Calculated properties

| compound | system | functional | remark | result |
|---|---|---|---|---|
| a rearranged form of α-cristobalite SiO2(101) with NH2, after adsorbing 2.5 HCl per nm² | 1.63 nm² cell | r2SCAN+rVV10 | the surface is metastable, as it has a lower form | mean Bader charge before the modification (lifted surface N bonded to 2 H of the added atoms) -1.60 e; mean Bader charge after the modification (lifted surface N bonded to 2 H of the added atoms) -1.14 e |
| initially clean monoclinic ZrO2(-111) with 10.5 HBr per nm² adsorbed | lateral cell area of 1.33 nm² | r2SCAN+rVV10 | a rebuilt layer, which a real surface needn't reach | mean Bader charge before the modification (surface O bonded to 1 H of the added atoms) -1.36 e; mean Bader charge after the modification (surface O bonded to 1 H of the added atoms) -1.35 e |
| (10-10) face of GaN, capped with one F per top-layer Ga and one H per top-layer N, after adsorbing 6.1 HF per nm² | lateral cell area of 0.99 nm² | r2SCAN+rVV10 | a rebuilt layer, which a real surface needn't reach | mean Bader charge before the modification (surface N bonded to 1 H of the added atoms) -1.61 e; mean Bader charge after the modification (surface N bonded to 1 H of the added atoms) -1.45 e; mean length of the intact back bonds to Ga before the modification (surface N bonded to 1 H of the added atoms) 1.936 Å; mean length of the intact back bonds to Ga after the modification (surface N bonded to 1 H of the added atoms) 1.952 Å |
| (10-10) surface of β-Si3N4 bearing 4.5 NH2 and 4.5 NH per nm², after 4.5 NH2 per nm² were replaced by F | lateral cell area of 1.32 nm² | r2SCAN+rVV10 | - | mean Bader charge before the modification (surface Si bonded to 1 F of the added atoms) 3.21 e; mean Bader charge after the modification (surface Si bonded to 1 F of the added atoms) 3.26 e; mean length of the intact back bonds to N before the modification (surface Si bonded to 1 F of the added atoms) 1.733 Å; mean length of the intact back bonds to N after the modification (surface Si bonded to 1 F of the added atoms) 1.720 Å |
| previously adsorbate-free (110) face of rutile-structure GeO2 loaded with 1.9 HF per square nanometer | lateral cell area of 1.07 nm² | r2SCAN+rVV10 | sensitive to the slab's thickness | mean Bader charge before the modification (surface Ge bonded to 1 F of the added atoms) 2.53 e; mean Bader charge after the modification (surface Ge bonded to 1 F of the added atoms) 2.62 e; mean length of the intact back bonds to O before the modification (surface Ge bonded to 1 F of the added atoms) 1.852 Å; mean length of the intact back bonds to O after the modification (surface Ge bonded to 1 F of the added atoms) 1.910 Å |
| O-covered GaAs(110) at a coverage of 17.7 O atoms/nm², starting from the clean surface | lateral cell area of 1.35 nm² | r2SCAN+rVV10 | a rebuilt layer, which a real surface needn't reach | mean Bader charge before the modification (lifted surface As bonded to 3 O of the added atoms) -0.63 e; mean Bader charge after the modification (lifted surface As bonded to 3 O of the added atoms) 1.81 e |
| rearranged bare C54-TiSi2(001) carrying 15.3 adsorbed N per nm² | lateral cell area of 1.57 nm² | r2SCAN+rVV10 | a rebuilt layer, which a real surface needn't reach | mean Bader charge before the modification (surface Si bonded to 4 N of the added atoms) -0.54 e; mean Bader charge after the modification (surface Si bonded to 4 N of the added atoms) 3.18 e; mean length of the intact back bonds to Ti before the modification (surface Si bonded to 4 N of the added atoms) 2.631 Å; mean length of the intact back bonds to Ti after the modification (surface Si bonded to 4 N of the added atoms) 2.702 Å |
| Si(100)-p(2×2) + 6.8 S/nm², adsorbed on the bare buckled-dimer surface | lateral cell area of 1.18 nm² | r2SCAN+rVV10 | a rebuilt layer, which a real surface needn't reach | mean Bader charge before the modification (surface Si bonded to 2 S of the added atoms) -0.01 e; mean Bader charge after the modification (surface Si bonded to 2 S of the added atoms) 1.24 e; mean length of the intact back bonds to Si before the modification (surface Si bonded to 2 S of the added atoms) 2.350 Å; mean length of the intact back bonds to Si after the modification (surface Si bonded to 2 S of the added atoms) 2.377 Å |